Simulation summary

According to r²SCAN, Y$_{3}$Ga$_{3}$Al$_{2}$ (Cmcm, No. 63) has a formation energy per atom of -0.7 eV/atom.
At the r²SCAN level, CoPt$_{3}$ (R$\bar{3}$m, No. 166) shows a formation energy per atom of -0.1 eV/atom.